1. bare ruthenium(0001), HfCl4 adsorbed on a full inhibitor layer of bis(dimethylamino)dimethylsilane (bound by SiMe2(NMe2)2 → SiC6H17N2* + ½ H2; 1.9 per nm²), less one molecule per cell,, cell footprint 1.57 nm²: transition-state theory on optB88-vdW//r²SCAN+rVV10 (remark: not checked against measurements; with estimated vibrations) Arrhenius activation energy of molecular desorption (250 °C) 2.65 eV, log10 of the rate constant of molecular desorption in s⁻¹ (150 °C) -14.0, log10 of the rate constant of molecular desorption in s⁻¹ (250 °C) -7.9, log10 of the rate constant of molecular desorption in s⁻¹ (350 °C) -3.8
2. methylated amorphous SiO2 (a model of SiOCH), with 2.8 Si-CH3 and 1.4 OH per nm², methanesulfonic acid adsorbed, 1.45 nm² cell: transition-state theory on HSE06-D3(BJ)//r²SCAN+rVV10 (remark: not checked against measurements; one patch of a glass that a learned potential made; the slab may have a lower form) Arrhenius activation energy of molecular desorption (250 °C) 0.96 eV, log10 of the rate constant of molecular desorption in s⁻¹ (150 °C) 6.3, log10 of the rate constant of molecular desorption in s⁻¹ (250 °C) 8.5, log10 of the rate constant of molecular desorption in s⁻¹ (350 °C) 9.9, log10 of the rate constant of molecular desorption in s⁻¹ (450 °C) 11.0
3. amorphous HfO2 with 6.7×10¹⁴ OH/cm², benzenethiol adsorbed, cell footprint 1.19 nm²: transition-state theory on optB88-vdW//r²SCAN+rVV10 (remark: not checked against measurements; one patch of a glass that a learned potential made) Arrhenius activation energy of molecular desorption (250 °C) 1.00 eV, log10 of the rate constant of molecular desorption in s⁻¹ (150 °C) 5.6, log10 of the rate constant of molecular desorption in s⁻¹ (250 °C) 7.9, log10 of the rate constant of molecular desorption in s⁻¹ (350 °C) 9.5, log10 of the rate constant of molecular desorption in s⁻¹ (450 °C) 10.6
4. amorphous Al2O3 with 7.2×10¹⁴ OH/cm², HfCl4 adsorbed on a full inhibitor layer of ethanol (bound by EtOH + OH* → C2H5O* + H2O; 5.4 per nm²), less one molecule per cell,, cell footprint 1.11 nm²: transition-state theory on HSE06-D3(BJ)//r²SCAN+rVV10 (remark: not checked against measurements; one patch of a glass that a learned potential made; the slab has a lower form; with estimated vibrations) Arrhenius activation energy of molecular desorption (250 °C) 1.55 eV, log10 of the rate constant of molecular desorption in s⁻¹ (150 °C) -0.8, log10 of the rate constant of molecular desorption in s⁻¹ (250 °C) 2.8, log10 of the rate constant of molecular desorption in s⁻¹ (350 °C) 5.2
5. amorphous Si3N4 with 4.3 NH2 and 4.3 NH per nm², MoCl5 adsorbed on a full inhibitor layer of pinacolborane (bound by HBpin + H* → BC6H12O2* + H2; 1.7 per nm²), less one molecule per cell,, 1.16 nm² cell: transition-state theory on r²SCAN+rVV10 (remark: not checked against measurements; one patch of a glass that a learned potential made; the slab has a lower form; with estimated vibrations) Arrhenius activation energy of molecular desorption (400 °C) 1.56 eV, log10 of the prefactor of molecular desorption in s⁻¹ (400 °C) 19.7, log10 of the rate constant of molecular desorption in s⁻¹ (250 °C) 4.6, log10 of the rate constant of molecular desorption in s⁻¹ (400 °C) 8.0, log10 of the rate constant of molecular desorption in s⁻¹ (550 °C) 10.1
6. bare tungsten(110), tetrakis(dimethylamido)hafnium adsorbed on a full inhibitor layer of trimethylamine (bound by NMe3 → C3H8N* + ½ H2; 3.4 per nm²), cell footprint 1.48 nm²: transition-state theory on optB88-vdW//r²SCAN+rVV10 (remark: not checked against measurements; with estimated vibrations) Arrhenius activation energy of molecular desorption (250 °C) 0.75 eV, log10 of the rate constant of molecular desorption in s⁻¹ (150 °C) 10.2, log10 of the rate constant of molecular desorption in s⁻¹ (250 °C) 11.9, log10 of the rate constant of molecular desorption in s⁻¹ (350 °C) 13.0
7. bare molybdenum(110), tricarbonyl(cycloheptatriene)molybdenum adsorbed on a full inhibitor layer of butanethiol (bound by BuSH → C4H9S* + ½ H2; 5.9 per nm²), less one molecule per cell,, cell footprint 1.54 nm²: transition-state theory on r²SCAN+rVV10 (remark: not checked against measurements; with estimated vibrations) Arrhenius activation energy of molecular desorption (250 °C) 0.52 eV, log10 of the prefactor of molecular desorption in s⁻¹ (250 °C) 17.9, log10 of the rate constant of molecular desorption in s⁻¹ (150 °C) 11.7, log10 of the rate constant of molecular desorption in s⁻¹ (250 °C) 12.9